According to PBEsol, interstitial nitrogen atom at the 1/2⟨111⟩ edge dislocation in Mo (space group Im-3m) (Burgers vector 1/2⟨111⟩, line along ⟨112⟩, glide plane (110), one defect per 7.7 Å of line) has a distance from N to its nearest atom (at the core) of 2.03 Å, a Löwdin charge of N (at the core) of -0.65 e, a distance of its best site from the core's centre of 1.5 Å and an excess Voronoi volume of its best site in the clean core of 5.1 %.